According to DFT-PBEsol, a (100)-oriented surface of Ge2 Ni2 Yb1 in I4/mmm (8.0 Å film) (remark: doubtful) has a density of states within about 0.2 eV of the Fermi energy of 1.645 states/eV per atom. According to DFT-PBEsol, the (110) surface of Co5InAl4 in P4/mmm (6.0 Å film) has a density of states within about 0.2 eV of the Fermi energy of 1.001 states/eV per atom. At the DFT-PBEsol level, a (10-10)-oriented surface of Pt3 W1 in P63/mmc (9.5 Å film) shows a density of states within about 0.2 eV of the Fermi energy of 0.742 states/eV per atom. At the r²SCAN+SOC level, the (0001) surface of Pd2Ag7 in P-31m (20.8 Å film) shows a density of states within about 0.2 eV of the Fermi energy of 0.296 states/eV per atom. According to HSE06+D3(BJ), an ultrathin sheet of ordered AgBr0.5Cl1.5 in Pm (1 layer) has a density of states within about 0.2 eV of the Fermi energy of 0.928 states/eV per atom. At the DFT-PBEsol level, a (100)-oriented surface of Co1 Mn1 Sn4 in I422 (12.9 Å film) shows a density of states within about 0.2 eV of the Fermi energy of 0.605 states/eV per atom, an electron spin polarization in an energy window around E_F of -23.69 % and a largest on-site spin moment of 3.171 μ_B. According to DFT-PBEsol, the (110) surface of Ir2Co3 in I4/mmm (5.6 Å film) has a density of states within about 0.2 eV of the Fermi energy of 1.641 states/eV per atom, an electron spin polarization in an energy window around E_F of -26.76 % and a largest on-site spin moment of 1.853 μ_B. According to DFT-r2SCAN, a (100)-oriented surface of Ge1 Mo1 Zr1 in Pnma (10.5 Å film) has a density of states within about 0.2 eV of the Fermi energy of 0.624 states/eV per atom. At the WC level, a (001)-oriented surface of Al1 Ca1 Ga2 in Pnma (11.2 Å film) shows a density of states within about 0.2 eV of the Fermi energy of 0.328 states/eV per atom. At the DFT-PBEsol level, the (110) surface of ZrTiPd in I4mm (11.2 Å film) shows a density of states within about 0.2 eV of the Fermi energy of 1.116 states/eV per atom. At the vdW-DF-cx level, the (110) surface of ScAu2Al in Fm-3m (9.2 Å film) shows a density of states within about 0.2 eV of the Fermi energy of 0.504 states/eV per atom. At the SOGGA level, AgSn4 in P4/nbm (remark: doubtful) shows a density of states within about 0.2 eV of the Fermi energy of 0.408 states/eV per atom. According to AM05, a thin film exposing the (11-20) face of Ba1 Cu2 Si2 Sr1 (about 8 Å thick) has a density of states within about 0.2 eV of the Fermi energy of 0.830 states/eV per atom. According to r²SCAN+SOC, Bi2 Sn1 Zn1 in I-42d has a density of states within about 0.2 eV of the Fermi energy of 0.110 states/eV per atom. According to DFT-r2SCAN, the (100) surface of FeRhCo2 in I-4m2 (7.2 Å film) has a density of states within about 0.2 eV of the Fermi energy of 0.759 states/eV per atom, an electron spin polarization in an energy window around E_F of -61.14 % and a largest on-site spin moment of 3.307 μ_B. At the DFT-PBEsol level, Hf1 N4 Nb1 Zr2 in R-3m shows a density of states within about 0.2 eV of the Fermi energy of 0.355 states/eV per atom, an isotropic shear modulus μ (Hill approximation) of 165.8 GPa, a Young's modulus (Voigt–Reuss–Hill average) of 417.1 GPa, an elastic modulus C11 of 493.4 GPa, an elastic modulus C12 of 155.5 GPa and an elastic modulus C13 of 209.0 GPa. According to BEEF-vdW, a thin film exposing the (110) face of Al1 Cu1 Pd1 Zn1 (about 11 Å thick, with Ga for the outermost Al) (remark: doubtful) has a density of states within about 0.2 eV of the Fermi energy of 0.308 states/eV per atom. At the DFT-HSE06 level, a (001)-oriented surface of Cu1 Mn4 S8 in F-43m (4.6 Å film) (remark: not the ground state) shows a density of states within about 0.2 eV of the Fermi energy of 0.276 states/eV per atom, an electron spin polarization in an energy window around E_F of 100 % and a largest on-site spin moment of 3.733 μ_B. At the DFT-r2SCAN level, a (110)-oriented surface of Al1 Fe3 Si2 in P4/mmm (3.9 Å film) shows a density of states within about 0.2 eV of the Fermi energy of 0.649 states/eV per atom, an electron spin polarization in an energy window around E_F of -49.21 % and a largest on-site spin moment of 2.512 μ_B. At the DFT-HSE06 level, a thin film exposing the (110) face of Al5 Fe4 Ir1 (about 8 Å thick, with In for the outermost Al) shows a density of states within about 0.2 eV of the Fermi energy of 0.293 states/eV per atom, an electron spin polarization in an energy window around E_F of -2.20 % and a largest on-site spin moment of 2.970 μ_B. According to HISS, a (100)-oriented surface of Co2 Mg3 Y2 in Cmmm (5.6 Å film) has a density of states within about 0.2 eV of the Fermi energy of 0.595 states/eV per atom. At the vdW-DF3-opt2 level, a (010)-oriented surface of Au4 Cu1 Ga1 in Cmmm (16.3 Å film) shows a density of states within about 0.2 eV of the Fermi energy of 0.279 states/eV per atom. According to DFT-PBEsol, a (110)-oriented surface of Au5 Ge1 Zn4 in P4/mmm (4.5 Å film) (remark: doubtful) has a density of states within about 0.2 eV of the Fermi energy of 0.302 states/eV per atom. According to r²SCAN-L, the (001) surface of Pt2Pd8Sn in C2/m (11.9 Å film) has a density of states within about 0.2 eV of the Fermi energy of 1.399 states/eV per atom. At the DFT-PBEsol level, a (010)-oriented surface of La6 Ru2 Zn1 in C2/m (5.2 Å film) shows a density of states within about 0.2 eV of the Fermi energy of 1.067 states/eV per atom. According to DFT (LDA), a thin film exposing the (0001) face of In1 Sn3 (about 11 Å thick, with Pb for the outermost In) (remark: doubtful) has a density of states within about 0.2 eV of the Fermi energy of 0.622 states/eV per atom. At the vdW-DF-cx level, Hf2TaS4Se2 in C2/m shows a density of states within about 0.2 eV of the Fermi energy of 0.338 states/eV per atom. According to DFT (LDA), a (101)-oriented surface of Al2 Ba1 Pt2 in I4/mmm (8.0 Å film) (remark: doubtful) has a density of states within about 0.2 eV of the Fermi energy of 0.663 states/eV per atom. According to DFT (LDA), a (110)-oriented surface of Hf1 In1 Sc2 in P4/mmm (6.9 Å film) has a density of states within about 0.2 eV of the Fermi energy of 1.254 states/eV per atom. According to DFT-PBEsol, a (11-20)-oriented surface of Cu1 In1 Sn1 in R-3m (6.7 Å film) has a density of states within about 0.2 eV of the Fermi energy of 0.515 states/eV per atom. According to DFT-PBEsol, the (11-20) surface of SrCaAu2Zn2 in P-3m1 (4.5 Å film) has a density of states within about 0.2 eV of the Fermi energy of 0.667 states/eV per atom. At the r²SCAN+rVV10 level, the (100) surface of SrMgPdSi2 in I-4m2 (6.3 Å film) shows a density of states within about 0.2 eV of the Fermi energy of 0.377 states/eV per atom.